Calculated properties

According to PET-OMAD-S (machine-learned potential), GaSeTeTl (#69) has a K_0 of 27 GPa.

At the GGA-PBEsol level, zincblende barium sulfide shows an E_form of -1.86 eV/atom. As measured, BaS (NaCl type (B1), Fm-3m) has a formation enthalpy of -440 kJ/mol (298 K).

At the r²SCAN+D3(BJ) level, MoS8Ta2W (#25) (biaxially strained by -2% in the (010) plane) shows an electronic DOS in a window of about ±0.4 eV centered on the Fermi energy of 0.392 states/eV per atom, a strain energy of 14.24 meV per atom and a half-trace of the in-plane stress tensor (compression negative) of -6.038 GPa.

At the HSE06@PBE level, SSe3Sn2 (#156) (biaxially strained by -0.75% in the (0001) plane) shows a theoretical direct band gap of 1.527 eV.

According to HSE06@PBE, orthorhombic Sb2Se3 (Pnma) (-2.25% biaxial strain in the (100) plane, other dimensions held) (remark: doubtful: the k-points may have missed a band edge, or a crossing of bands) has a theoretical E_gap of 1.29 eV. Experiment gives unstrained Sb2Se3 (orthorhombic, Pnma) a band gap of 1.2 eV (0 K, approximate).

According to GGA-PBEsol, TiNbN2 (P4/mmm) (+0.8% uniaxial strain along [001]) has a mean lateral strain ε_lat of -0.143 %.

At the r²SCAN level, α-nickel(II) sulfide (#194) shows a mass density of 5.732 g/cm^3, an average nearest-neighbor distance of 2.362 Å, a cell parameter a of 3.413 Å, a unit cell dimension c of 5.213 Å and an average distance from the S site to its 6 nearest neighbors of 2.362 Å. In experiments on NiS (P63/mmc), the density is 5.5 g/cm³ (NiAs type) and a = 3.439, c = 5.351 Å (α, NiAs type, 298 K).

According to GGA-PBEsol, Al2NP (#115) has an elastic stiffness constant C44 of 80.26 GPa.

At the GGA-PBEsol level, manganese silicon nitride (#33) shows an electron effective mass m* of 3.45 mₑ.

At the SevenNet-0 (machine-learned potential) level, C2SiW (#186) shows an E_form of 0.17 eV/atom.

At the MACE-MPA-0 (machine-learned potential) level, strontium hexaboride (#221) shows an E_form of -0.47 eV/atom. Measurements on SrB6 (Pm-3m) find a formation enthalpy of -50.4 kcal/mol (298 K).

At the GGA-PBEsol level, CoNiGeSi (P4mm) (-1.5% biaxial strain in the (100) plane) shows a unit cell dimension c of 4.707 Å, a mass density of 7.663 g/cm^3, an average nearest-neighbor distance of 2.323 Å, a min. Co–1NN distance of 2.344 Å, a distance from Co to its farthest first-shell neighbor of 2.698 Å and a strain component in the direction normal to (100) of 2.511 %.

According to GGA-PBEsol, NaCl-type zirconium monoarsenide (biaxially strained by +1% in the (001) plane) (remark: doubtful) has a strain energy of 3.874 meV per atom.

At the GGA-PBEsol level, SSeSn3Te (#156) shows a mass density of 6.137 g/cm^3, an average nearest-neighbor distance of 2.955 Å, a cell parameter a of 4.240 Å, a unit cell dimension c of 10.34 Å and an average distance from the Sn site to its 6 nearest neighbors of 2.996 Å.

At the MACE-MPA-0 (machine-learned potential) level, AgCu2Sn (#225) (biaxially strained by +0.75% in the (001) plane) shows a volume of 16.1 Å^3/atom.

According to PET-OMat-S (machine-learned potential), FeO6Sr2Te (#87) has a volume of 13.1 Å^3/atom.

According to EAM (force field), CuNi (#12) (ε_[010] = -1.2%, uniaxial) has a strain energy of 1.109 meV per atom and a σ (uniaxial, tension positive) of -2.666 GPa.

According to GGA-PBEsol, K3Sb (P63/mmc) has an electron effective mass m* of 0.11 mₑ.

According to AM05, BaPO3 (P21/c) has a harmonic average of the effective mass of holes over crystal directions of 3.120 mₑ.

According to GGA-PBEsol, HZO (#166) (pressurized to 4 GPa) has a volume of 10.6 Å^3/atom.

According to vdW-DF2, AlTaO4 (I-4m2) has a theoretical direct band gap of 2.410 eV.

According to LAK, InLi4O6V (#8) (remark: doubtful) has a harmonic average of the effective mass of holes over crystal directions of 2.462 mₑ.

At the GGA-PBE level, ZnSnCSe (I212121) (-1.5% uniaxial strain along [010]) shows a strain energy of 0.970 meV per atom and a σ (uniaxial, tension positive) of -0.963 GPa.

According to LDA (VWN), CoCu (P-6m2) (+2.25% biaxial strain in the (10-10) plane) has a net magnetic moment μ of 0.77 μB/atom.